r2SCAN (on a learned potential's structures, which DFT didn't relax again where its forces were small, with any size correction from that potential's own relaxations) predicts that pyrite-type platinum pernitride (ion: H, by: interstitial, charge: 0, directions: 1) has an interstitial hydrogen diffusion barrier (neutral supercell, easiest path) of 1.01 eV.